| compound | symmetry | method | remark | mixing energy relative to NiO2 and PtO2 in the P-3m1 structure [meV atom⁻¹] |
|---|---|---|---|---|
| NiPt3O8 | P-3m1 | HSE12 | doubtful: it includes the strain energy of another functional's geometry | 26.59 |